Fe3CoNi8 (space group P2/m) by DFT (PBE) -> lattice constant a 5.026 Å, lattice constant b 3.525 Å, lattice constant c 7.906 Å, density 8.664 g/cm³, mean distance to the nearest neighbour 2.490 Å, β of the conventional cell 107.8 °
Sc3InN4 (space group C2/m) by DFT (r2SCAN) -> lattice constant a 10.17 Å, lattice constant b 4.538 Å, lattice constant c 9.066 Å, density 5.422 g/cm³, mean distance to the nearest neighbour 2.238 Å, β of the conventional cell 116.4 °
Cs4Cl3Br (space group Pmmm) by DFT (LDA) -> lattice constant a 4.021 Å, lattice constant b 5.697 Å, lattice constant c 11.36 Å, density 4.582 g/cm³, mean distance to the nearest neighbour 3.448 Å
ordered In0.5Ga0.5As0.5Sb0.5 (space group Pmm2) by DFT (PBEsol) -> lattice constant a 4.285 Å, lattice constant b 4.323 Å, lattice constant c 6.132 Å, density 5.573 g/cm³, mean distance to the nearest neighbour 2.582 Å